Simulation summary

the aqueous cleavage of the Si-Si bond of Si(SiH3)2(OH)-SiH3 (a cluster model of silicon) by F⁻, 6 further explicit waters, etchant at 1 mol/L, associative path; PBE0-D3(BJ)/SMD//B3LYP-D4 (remark: this method missed its lab check; rough, as its top isn't a saddle); maximum Gibbs energy rise from the reactants or any minimum to a later transition state at 25 °C 69.6 kJ/mol; log10 of the Eyring rate constant per bond (s⁻¹) at 25 °C and 1 M etchant 0.6
OH⁻-mediated Al–O bond scission in the Al2O3 model cluster Al(OH)F(H2O)-OAl(OH)2(H2O) in water, 1 M etchant, +3 explicit H2O, hydrolytic cleavage; PBE0-D3(BJ)/SMD//B3LYP-D4 (remark: this method missed its lab check; the metal has fewer neighbors than in many solids, so may react far more easily than its film; the metal may hold too few waters; ωB97M-V's barriers on metals are below measured ones; forms with a further bridge, which can be much lower, were left out); maximum Gibbs energy rise from the reactants or any minimum to a later transition state at 25 °C 32.7 kJ/mol; log10 of the Eyring rate constant per bond (s⁻¹) at 25 °C and 1 M etchant 7.1
aqueous Si-N acid hydrolysis of Si(NH2)2F-NH2 (SiN cluster model) with H3O⁺, 3 added explicit waters, c(etchant) = 1 mol/L, along the associative path; r²SCAN-D4/SMD//B3LYP-D4 (remark: this method missed its lab check; ωB97M-V's Si-N barriers are far below those from measured etch rates); maximum Gibbs energy rise from the reactants or any on- or off-path minimum to a later transition state at 25 °C 42.4 kJ/mol; log10 of the Eyring rate constant per bond (s⁻¹) at 25 °C and 1 M etchant 5.4
the aqueous cleavage of the Si-H bond of Si(GeH3)2(SiH3)-H (a cluster model of SiGe) by water, 3 further explicit waters, in pure water, associative path; PBE0-D3(BJ)/SMD//B3LYP-D4 (remark: this method missed its lab check); maximum Gibbs energy rise from the reactants or any minimum to a later transition state at 25 °C 128.5 kJ/mol; common logarithm of the transition-state theory (TST) rate per bond per second in pure water at 25 °C -9.7
water attack on Si(GeH3)(SiH3)(OH)–H (molecular model of SiGe) with Si–H bond scission in the aqueous phase, associative mechanism in pure water, 3 extra explicit H2O, alternative to the lowest-energy path found; ωB97M-V/C-PCM//B3LYP-D4 (remark: this method missed its lab check; a structure keeps a stray imaginary mode); maximum Gibbs energy rise from the reactants or any minimum to a later transition state at 25 °C 114.4 kJ/mol
aqueous Si-N scission with HF as the etching species (Si(CH3)2(NH2)-NHSiH3 cluster for SiCN), explicit solvation by 3 further H2O, 1 mol dm⁻³ etchant, associative mechanism as an alternative to the lowest route found; ωB97M-V/C-PCM//B3LYP-D4 (remark: this method missed its lab check; ωB97M-V's Si-N barriers are far below those from measured etch rates); maximum Gibbs energy rise from the reactants or any minimum to a later transition state at 25 °C 82.5 kJ/mol
Si–Si bond oxidation by H2O2 in water (SiH2(OH)-Si(SiH3)2GeH3 cluster model of SiGe), 3 additional explicit water molecules, 1 M etchant, stepwise oxidation; r²SCAN-D4/SMD//B3LYP-D4 (remark: this method missed its lab check); maximum Gibbs energy rise from the reactants or any minimum to a later transition state at 25 °C 61.1 kJ/mol; log10 of the Eyring rate constant per bond (s⁻¹) at 25 °C and 1 M etchant 2.1
the aqueous cleavage of the Si-O bond of Si(OH)3-OHf(OH)3 (a cluster model of a silicate of Hf) by OH⁻, 3 further explicit waters, etchant at 1 mol/L, an alternative to the lowest path found, associative path; ωB97M-V/SMD//B3LYP-D4 (remark: this method missed its lab check; the metal has fewer neighbors than in many solids, so may react far more easily than its film; the metal may hold too few waters; forms with a further bridge, which can be much lower, were left out); maximum Gibbs energy rise from the reactants or any minimum to a later transition state at 25 °C 78.9 kJ/mol
OH⁻-mediated Zr–O bond scission in the ZrO2 model cluster Zr(OH)2F-OZr(OH)3 in water, 1 M etchant, +3 explicit H2O, hydrolytic cleavage; PBE0-D3(BJ)/SMD//B3LYP-D4 (remark: this method missed its lab check; the metal has fewer neighbors than in many solids, so may react far more easily than its film; the metal may hold too few waters; ωB97M-V's barriers on metals are below measured ones; forms with a further bridge, which can be much lower, were left out); maximum Gibbs energy rise from the reactants or any minimum to a later transition state at 25 °C 46.3 kJ/mol; log10 of the Eyring rate constant per bond (s⁻¹) at 25 °C and 1 M etchant 4.7
the aqueous cleavage of the Sc-O bond of ScF2(H2O)-OSc(OH)2(H2O) (a cluster model of Sc2O3) by HF with H3O⁺, 3 further explicit waters, etchant at 1 mol/L, its parts already together, a path on which the metal first binds the new group; PBE0-D3(BJ)/SMD//B3LYP-D4 (remark: this method missed its lab check; the metal has fewer neighbors than in many solids, so may react far more easily than its film; the metal may hold too few waters; ωB97M-V's barriers on metals are below measured ones; forms with a further bridge, which can be much lower, were left out); maximum Gibbs energy rise from the reactants or any minimum to a later transition state at 25 °C 38.8 kJ/mol; common logarithm of the transition-state theory (TST) rate per bond per second with 1 molar pre-associated etchant at 25 °C 6.0
aqueous-phase Si–O bond scission by H3PO4 + H3O⁺ in the SiO2 model cluster Si(OH)3-OSi(OH)3, 3 extra explicit H2O, [preassociated etchant] = 1 M, associative alternative to the lowest-energy path found; PBE0-D3(BJ)/SMD//B3LYP-D4 (remark: this method missed its lab check); maximum Gibbs energy rise from the reactants or any minimum to a later transition state at 25 °C 65.6 kJ/mol
wet-etch step in which HF in water breaks the Si-C bond of the SiC or SiCO model cluster Si(OH)F2-CH2SiH3, 3 added explicit waters, c(etchant) = 1 mol/L, along the associative path; PBE0-D3(BJ)/SMD//B3LYP-D4 (remark: this method missed its lab check); maximum Gibbs energy rise from the reactants or any minimum to a later transition state at 25 °C 144.9 kJ/mol; log10 of the Eyring rate constant per bond (s⁻¹) at 25 °C and 1 M etchant -12.6
the aqueous cleavage of the In-Sb bond of InCl2(H2O)-SbH2 (a cluster model of InSb) by HCl, 3 further explicit waters, etchant at 1 mol/L, its parts already together, a path on which the metal first binds the new group; ωB97M-V/SMD//B3LYP-D4 (remark: this method missed its lab check; the metal has fewer neighbors than in many solids, so may react far more easily than its film; the metal may hold too few waters; ωB97M-V's barriers on metals are below measured ones); maximum Gibbs energy rise from the reactants or any minimum to a later transition state at 25 °C 79.6 kJ/mol; common logarithm of the transition-state theory (TST) rate per bond per second with 1 molar pre-associated etchant at 25 °C -1.1
SiO2 etching by aqueous HF2⁻ plus NH4⁺ (cluster SiF3-OSi(OH)3, Si-O bond broken), explicit solvation by 3 extra waters, 1 molar etchant in preassociated form, associative channel; PBE0-D3(BJ)/SMD//B3LYP-D4 (remark: this method missed its lab check); maximum Gibbs energy rise from the reactants or any minimum to a later transition state at 25 °C 27.7 kJ/mol; common logarithm of the transition-state theory (TST) rate per bond per second with 1 molar pre-associated etchant at 25 °C 7.9
SiO2 etching by aqueous OH⁻ plus N(CH3)4⁺ (cluster Si(OH)2F-OSiH3, Si-O bond broken), 3 extra explicit H2O, [preassociated etchant] = 1 M, associative alternative to the lowest-energy path found; PBE0-D3(BJ)/SMD//B3LYP-D4 (remark: this method missed its lab check); maximum Gibbs energy rise from the reactants or any minimum to a later transition state at 25 °C 62.8 kJ/mol
H2O2-mediated oxidation of the silicon model compound Si(SiH3)3–H at the Si–H bond in aqueous solution, 3 additional explicit water molecules, 1 M etchant, single-step oxidation, alternative to the lowest pathway found; DLPNO-CCSD(T)/CBS//B3LYP-D4 plus ωB97M-V/SMD solvation (remark: this method missed its lab check; a closed shell was kept, though an open one is lower); maximum Gibbs energy rise from the reactants or any minimum to a later transition state at 25 °C 149.5 kJ/mol
aqueous Si–N bond cleavage in Si(NH2)2F-NH2 (Si3N4 cluster model) by H2O with the assistance of H3PO4, 3 added explicit waters, c(etchant) = 1 mol/L, along the associative path; LC-ωPBE-D3(BJ)/SMD//B3LYP-D4 (remark: this method missed its lab check; ωB97M-V's Si-N barriers are far below those from measured etch rates); maximum Gibbs energy rise from the reactants or any on- or off-path minimum to a later transition state at 25 °C 103.6 kJ/mol; log10 of the Eyring rate constant per bond (s⁻¹) at 25 °C and 1 M etchant -5.4
the aqueous oxidation of the Ge-Si bond of Ge(OSiH3)2(SiH3)-SiH3 (a cluster model of SiGe under its native oxide) by H2O2, 3 further explicit waters, etchant at 1 mol/L, an alternative to the lowest path found, multistep oxidation; PBE0-D3(BJ)/SMD//B3LYP-D4 (remark: this method missed its lab check; ωB97M-V's barriers for Ge and SiGe are far above those from measured etch rates); maximum Gibbs energy rise from the reactants or any minimum to a later transition state at 25 °C 94.5 kJ/mol
the aqueous cleavage of the Si-H bond of SiH(SiH3)2-H (a cluster model of silicon) by OH⁻, 6 further explicit waters, etchant at 1 mol/L, associative path; PBE0-D3(BJ)/SMD//B3LYP-D4 (remark: this method missed its lab check); maximum Gibbs energy rise from the reactants or any minimum to a later transition state at 25 °C 63.5 kJ/mol; log10 of the Eyring rate constant per bond (s⁻¹) at 25 °C and 1 M etchant 1.7
the aqueous cleavage of the Si-N bond of SiF3-N(SiH3)2 (a cluster model of silicon nitride) by HF2⁻, 3 further explicit waters, etchant at 1 mol/L, an alternative to the lowest path found, associative path; ωB97M-V/C-PCM//B3LYP-D4 (remark: this method missed its lab check; rough, as a constrained structure stands in for a saddle; ωB97M-V's Si-N barriers are far below those from measured etch rates); maximum Gibbs energy rise from the reactants or any minimum to a later transition state at 25 °C 36.7 kJ/mol
Si–N scission by OH⁻(aq) in SiH3-NHSiH3 (H-rich nitride/polysilazane cluster model), 3 added explicit waters, c(etchant) = 1 mol/L, along the associative path; r²SCAN-D4/SMD//B3LYP-D4 (remark: this method missed its lab check; ωB97M-V's Si-N barriers are far below those from measured etch rates); maximum Gibbs energy rise from the reactants or any minimum to a later transition state at 25 °C 38.5 kJ/mol; log10 of the Eyring rate constant per bond (s⁻¹) at 25 °C and 1 M etchant 6.0
the aqueous oxidation of the Ge-Ge bond of GeH2(GeH3)-GeH3 (a cluster model of germanium) by ClO⁻, 3 further explicit waters, etchant at 1 mol/L, one-step oxidation; LC-ωPBE-D3(BJ)/SMD//B3LYP-D4 (remark: this method missed its lab check; ωB97M-V's barriers for Ge and SiGe are far above those from measured etch rates); maximum Gibbs energy rise from the reactants or any minimum to a later transition state at 25 °C 161.1 kJ/mol; log10 of the Eyring rate constant per bond (s⁻¹) at 25 °C and 1 M etchant -15.4
aqueous cleavage of the Si-Si bond of SiH(OH)-SiH2 in the ring SiH(OH)(SiH2)3 (a cluster model of amorphous silicon) by water, pure water, 3 explicit water molecules added, direct reaction, no adduct formed; ωB97M-V/C-PCM//B3LYP-D4 (remark: this method missed its lab check); maximum Gibbs energy rise from the reactants or any minimum to a later transition state at 25 °C 67.8 kJ/mol; common logarithm of the transition-state theory (TST) rate per bond per second in pure water at 25 °C 0.9
OH⁻-mediated Si–N bond scission in the SiCN model cluster Si(CH3)(OH)2-NHSiH3 in water, 3 added explicit waters, c(etchant) = 1 mol/L, along the associative path; PBE0-D3(BJ)/SMD//B3LYP-D4 (remark: this method missed its lab check; ωB97M-V's Si-N barriers are far below those from measured etch rates); maximum Gibbs energy rise from the reactants or any minimum to a later transition state at 25 °C 67.3 kJ/mol; log10 of the Eyring rate constant per bond (s⁻¹) at 25 °C and 1 M etchant 1.0
aqueous cleavage of the Si-Si bond of SiH(OSiH3)(SiH3)-SiH3 (a cluster model of silicon's native oxide) by HF, 3 added explicit waters, c(etchant) = 1 mol/L, along the associative path; LC-ωPBE-D3(BJ)/SMD//B3LYP-D4 (remark: this method missed its lab check); maximum Gibbs energy rise from the reactants or any minimum to a later transition state at 25 °C 100.1 kJ/mol; log10 of the Eyring rate constant per bond (s⁻¹) at 25 °C and 1 M etchant -4.7
aqueous-phase Ge-O bond scission by H3PO4 in the SiGe oxide model cluster Ge(OH)2F-OSiH3, 3 added explicit waters, c(etchant) = 1 mol/L, along the associative path; PBE0-D3(BJ)/SMD//B3LYP-D4 (remark: this method missed its lab check); maximum Gibbs energy rise from the reactants or any minimum to a later transition state at 25 °C 45.9 kJ/mol; log10 of the Eyring rate constant per bond (s⁻¹) at 25 °C and 1 M etchant 4.8
the aqueous cleavage of the Si-O bond of Si(OH)3-OSiF3 (a cluster model of SiO2) by acid hydrolysis with H3O⁺, 3 further explicit waters, etchant at 1 mol/L, associative path; PBE0-D3(BJ)/SMD//B3LYP-D4 (remark: this method missed its lab check; probably too high, as the hydronium must stay beside the bond); maximum Gibbs energy rise from the reactants or any minimum to a later transition state at 25 °C 81.7 kJ/mol; log10 of the Eyring rate constant per bond (s⁻¹) at 25 °C and 1 M etchant -1.5
aqueous-phase Zr–O bond scission by HF + H3O⁺ in the ZrO2 model cluster ZrF3-OZr(OH)3, microsolvated by 3 additional waters, etchant at 1 mol L⁻¹ with its components already associated, alternative to the lowest-energy path found, new group first adds to the metal; PBE0-D3(BJ)/SMD//B3LYP-D4 (remark: this method missed its lab check; the metal has fewer neighbors than in many solids, so may react far more easily than its film; the metal may hold too few waters; ωB97M-V's barriers on metals are below measured ones; forms with a further bridge, which can be much lower, were left out); maximum Gibbs energy rise from the reactants or any minimum to a later transition state at 25 °C 51.9 kJ/mol
Si–N scission by HF2⁻(aq) in SiH2(NH2)-NHSiH3 (H-rich nitride/polysilazane cluster model), 3 added explicit waters, c(etchant) = 1 mol/L, along the associative path; LC-ωPBE-D3(BJ)/SMD//B3LYP-D4 (remark: this method missed its lab check; probably overstates the barrier, as another protonated group would leave first; ωB97M-V's Si-N barriers are far below those from measured etch rates); maximum Gibbs energy rise from the reactants or any minimum to a later transition state at 25 °C 46.3 kJ/mol; log10 of the Eyring rate constant per bond (s⁻¹) at 25 °C and 1 M etchant 4.7
the aqueous cleavage of the Si-Cl bond of SiH2(SiH3)-Cl (a cluster model of silicon after a halogen's etch) by OH⁻, 3 further explicit waters, etchant at 1 mol/L, direct path with no adduct; ωB97M-V/C-PCM//B3LYP-D4 (remark: this method missed its lab check; rough, as its top isn't a saddle); maximum Gibbs energy rise from the reactants or any minimum to a later transition state at 25 °C 33.6 kJ/mol; log10 of the Eyring rate constant per bond (s⁻¹) at 25 °C and 1 M etchant 6.9
B–O bond cleavage in BF2-OSi(OH)3 (a borosilicate glass cluster model) by OH⁻ in aqueous solution, 3 added explicit waters, c(etchant) = 1 mol/L, along the associative path; PBE0-D3(BJ)/SMD//B3LYP-D4 (remark: this method missed its lab check; rough, as its top isn't a saddle); maximum Gibbs energy rise from the reactants or any minimum to a later transition state at 25 °C 91.3 kJ/mol; log10 of the Eyring rate constant per bond (s⁻¹) at 25 °C and 1 M etchant -3.2
aqueous-phase Si–O bond scission by H3PO4 + H3O⁺ in the SiO2 model cluster Si(OSiH3)F2-OSiH3, explicit solvation by 3 extra waters, 1 molar etchant in preassociated form, associative channel; LC-ωPBE-D3(BJ)/SMD//B3LYP-D4 (remark: this method missed its lab check); maximum Gibbs energy rise from the reactants or any minimum to a later transition state at 25 °C 61.5 kJ/mol; common logarithm of the transition-state theory (TST) rate per bond per second with 1 molar pre-associated etchant at 25 °C 2.0